First-principles data

Compound	Symmetry	Functional	Remark	Energy of mixing ΔE_mix (reference states: InSnSb and InSnBi, both in space group P3m1) [meV/atom]
In2Sn2BiSb	#6	DFT-HSE06	doubtful: it includes the strain energy of another functional's geometry	2.348